Computed values

Sc8SiAs3Te4 in No. 166, neutral antisite Si on the Te sublattice (site 2 of 2), calculated in a cell of 32 atoms by hybrid DFT (HSE06) => density of states within about 0.4 eV of the Fermi level 0.265 states/eV per atom
Bi2Sn3As6 in No. 8, In replacing Sn (site 1 of 3), 1 of 9 replaced by DFT (LDA) => density of states within about 0.4 eV of the Fermi level 0.281 states/eV per atom